DFT results

Within DFT-r2SCAN, BaBPO5 [P3221] (at 300 K) is found to have a lattice thermal conductivity κ_L of an individual 100 nm crystallite along the a axis of 1.1 W/mK, a κ_L along b in a single 100 nm grain of 1.1 W/mK and a grain-interior phonon thermal conductivity parallel to c at 100 nm grain size of 4.0 W/mK.

BaLu2S4 [Pnma] (at 600 K) was studied in DFT-r2SCAN, where its lattice thermal conductivity κ_L of an individual 100 nm crystallite along the a axis equals 1.1 W/mK, its κ_L along b in a single 100 nm grain equals 2.0 W/mK and its grain-interior phonon thermal conductivity parallel to c at 100 nm grain size equals 1.2 W/mK.

SrGe2O5 [Cmce] (600 K) was studied in DFT-r2SCAN, where its lattice thermal conductivity κ_L of an individual 100 nm crystallite along the a axis equals 2.5 W/mK, its κ_L along b in a single 100 nm grain equals 1.6 W/mK and its grain-interior phonon thermal conductivity parallel to c at 100 nm grain size equals 1.1 W/mK.

GdCuO2 [R-3m] (600 K) was studied in DFT-r2SCAN, where its lattice thermal conductivity κ_L of an individual 100 nm crystallite along the a axis equals 4.2 W/mK, its κ_L along b in a single 100 nm grain equals 4.2 W/mK and its grain-interior phonon thermal conductivity parallel to c at 100 nm grain size equals 4.5 W/mK.

Within r2SCAN+U, Co2Te3O8 [C2/c] (300 K) is found to have a lattice thermal conductivity κ_L of an individual 100 nm crystallite along the a axis of 2.1 W/mK, a κ_L along b in a single 100 nm grain of 1.7 W/mK and a grain-interior phonon thermal conductivity parallel to c at 100 nm grain size of 2.2 W/mK.

AuInO2 [R-3m] (at 300 K) was studied in DFT-r2SCAN, where its lattice thermal conductivity κ_L of an individual 100 nm crystallite along the a axis equals 11 W/mK, its κ_L along b in a single 100 nm grain equals 11 W/mK and its grain-interior phonon thermal conductivity parallel to c at 100 nm grain size equals 17 W/mK.

Gd6BiO12 [R-3] (at 300 K) was studied in DFT-r2SCAN (remark: metallic, and in good metals electrons carry most of the heat; the lattice part leaves out scattering by electrons, so may be too high), where its lattice thermal conductivity κ_L of an individual 100 nm crystallite along the a axis equals 3.5 W/mK, its κ_L along b in a single 100 nm grain equals 3.5 W/mK and its grain-interior phonon thermal conductivity parallel to c at 100 nm grain size equals 3.9 W/mK.

Na2VOF4 [C2/c] (300 K) was studied in r2SCAN+U, where its lattice thermal conductivity κ_L of an individual 100 nm crystallite along the a axis equals 1.3 W/mK, its κ_L along b in a single 100 nm grain equals 0.93 W/mK and its grain-interior phonon thermal conductivity parallel to c at 100 nm grain size equals 1.3 W/mK.